compound	symmetry	system	theory	remark	result
a free-standing (001) film of 6 cation layers cut from tetragonal (P42/nmc) HfO2	-	indexed on a 3.6 × 3.6 × 5.2 Å cell, with 2 × (O replaced by 2 F) on each face per 25 Å² cell	r2SCAN+rVV10	not checked against measurements; it may have no barrier to the lower form; only metastable	mean cation Bader charge in cation layer 1 (counted from the surface, mean of both faces) 2.70 e; mean cation Bader charge in cation layer 2 (counted from the surface, mean of both faces) 2.69 e; mean cation Bader charge in cation layer 3 (counted from the surface, mean of both faces) 2.67 e
am-InGaZnO₄	-	In atom (bonded to 6 O; to 5 O without the defect; 3.95 Å from the defect) at interstitial H (charge -1; as H on metal; nearest metals Ga at 1.6 Å, In at 2.1 Å, In at 2.7 Å, Zn at 3.3 Å and In at 3.4 Å)	r²SCAN	not checked against measurements; a learned potential made the glass; usually not the lowest form at this charge; without the cell's charged background, about 0.2 eV higher per unit of positive charge; with the core hole its sign may differ	initial-state In 1s binding-energy shift (relative to its element's mean in the defect-free film) 0.04 eV; initial-state In 1s binding-energy shift (relative to the same atom without the defect) -0.03 eV
wz-Al₀.₇₅Sc₀.₂₅N with a cation-site Y concentration of 16.7%	-	stress-free, Al₂₈Sc₁₂Y₈N₄₈ SQS supercell, one configuration	r²SCAN	the same calculation in r2SCAN+rVV10 missed its lab check	optical permittivity perpendicular to c 5.21; optical permittivity along c 5.40
gaseous Ru(CO)(NH3)	-	name: ammine(carbonyl)ruthenium	CCSD(T)//ωB97X-D3(BJ)	not checked against measurements	vertical ionization energy 6.71 eV
the reaction Al(CH3CH(CH2)CH3)(Cp)* → Al(CH3CH(CH2)CH3)* + (Cp)* on Al-terminated θ-CuAl2(001)	-	-	harmonic transition-state theory on rev-vdW-DF2	this method missed its lab check on barriers; the path may not begin at the reactant's pose; no saddle was found on the path	log10 of the backward rate constant in s⁻¹ (300 °C, per site at unit coverages) 10.0
(111)-oriented bixbyite In₂O₃ with 3.4 oxygen atoms per nm² of its clean surface exchanged for chlorine at 2 Cl per O	-	in-plane supercell area: 1.78 nm2	r2SCAN+rVV10	a rebuilt layer, which a real surface needn't reach	mean Bader charge before the modification (surface In bonded to 2 Cl of the added atoms) 1.91 e; mean Bader charge after the modification (surface In bonded to 2 Cl of the added atoms) 1.89 e; mean length of the intact back bonds to O before the modification (surface In bonded to 2 Cl of the added atoms) 2.179 Å; mean length of the intact back bonds to O after the modification (surface In bonded to 2 Cl of the added atoms) 2.173 Å
atomic F adsorbed on GaN(0001), with three Cl for every four top Ga atoms	-	adsorbate density 0.95 nm^-2	r2SCAN+rVV10	not checked against measurements; the slab has an unscreened polarization field; at best metastable, as a reacted form is lower in r2SCAN+rVV10	adsorption energy (negative if bound) -2.53 eV; adsorption energy (against half a free F2 molecule) -1.67 eV
interstitial Cl in amorphous In-Ga oxide (In:Ga = 3:1)	-	at a site where it rests at charge -1 as a chloride ion, with Cl bonded to In at 2.58 Å, In at 2.63 Å, In at 2.69 Å, In at 2.95 Å, Fermi level at the conduction band minimum, against ½Cl2	HISS	a learned potential made the glass; not checked against measurements; one site in one model; includes a lasting rearrangement of the glass	formation energy (charge -1) -0.67 eV
a-SiO₂ (4.1 Si-CH₃/nm²)	-	inhibitor layer of aniline (bound by aniline → C6H6N* + H*, opening a bond of the surface), 1.45 nm² periodic slab model	rev-vdW-DF2//r2SCAN+rVV10	r2SCAN+rVV10 missed its lab check on layers' densities and losses; one patch of a glass that a learned potential made; sensitive to the site; the slab may have a lower form; this layer may not form	saturation coverage (until sites run out or further molecules gain over 1.2 eV less than the first) 2.8 molecules per nm²
S-for-Sn substitution in suspended single-layer SnS with puckered (phosphorene-like) structure	-	-	HSE	the same atoms are lower as another defect; such sites, shapes and spins missed their lab check	net spin moment (charge +2) 0.0 μB; net spin moment (charge +1) 1 μB; net spin moment (charge 0) 0.0 μB; net spin moment (charge -1) 1 μB; net spin moment (charge -2) 0.0 μB
electron-attachment-induced fragmentation of vapor-phase SnH₂Cl₂ into SnH₂Cl⁻ and neutral Cl	-	-	CCSD(T)//ωB97X-D3(BJ)	not checked against measurements	thermochemical threshold energy at 0 K 1.32 eV
amorphous oxide of In and Ga in the atomic ratio 1:1	-	O atom (bonded to 2 In and 1 Ga; 3.49 Å from the defect) at an O vacancy holding two H (charge +2; as one H on metal and a hydroxyl; the missing O was bonded to 1 In and 2 Ga; nearest metals In at 2.0 Å, Ga at 2.2 Å, Ga at 2.2 Å, Ga at 3.2 Å and In at 3.3 Å)	r²SCAN	such values missed their lab check; a learned potential made the glass; the structure isn't a minimum in HSE06	quadrupole coupling C_Q of ¹⁷O 5.32 MHz; field-gradient asymmetry η 0.22
gas-phase reaction YCp3(CO) → YCp3 + CO	-	-	CCSD(T)//PBE0-D3(BJ)	not checked against measurements	bond dissociation enthalpy at 298 K 40.7 kJ/mol
amorphous InGaZnO_x (In/Ga/Zn molar ratio 2/1/1)	-	O atom (bonded to 1 In, 1 Ga and 2 Zn; to 1 In and 2 Zn without the defect; 3.82 Å from the defect) at interstitial H (charge -1; as H on metal; nearest metals Zn at 1.6 Å, In at 1.8 Å, In at 3.2 Å, In at 3.4 Å and Ga at 3.5 Å)	r²SCAN	such values missed their lab check; a learned potential made the glass; usually not the lowest form at this charge; includes a lasting rearrangement of the glass	quadrupole coupling C_Q of ¹⁷O 1.20 MHz; field-gradient asymmetry η 0.44
SiZr	Cmcm	vacancy-mediated Zr self-diffusion jump, migration path of 3.38 Å, initial-to-final site vector (-0.5, -0.21, -0.5) in crystal coordinates	GGA-PBEsol	not checked against measurements	energy barrier 3.36 eV
fluorinated β-Ga2O3(010), with 11.6 F per nm²	-	reaction Ga* + CO(g) → Ga(CO)* at a top Ga atom (originally bonded to 3 F and 2 O), 1.37 nm² cell	ωB97M-V//r2SCAN+rVV10	not checked against measurements; the surface is metastable, as it has a lower form	reaction energy of the ligand's uptake -0.71 eV